Computed values

We ran DFT-LDA on the (010) surface of SnSi3 [Imm2] (19.8 Å film, hydrogen-capped) and found that its electron affinity χ is 4.16 eV.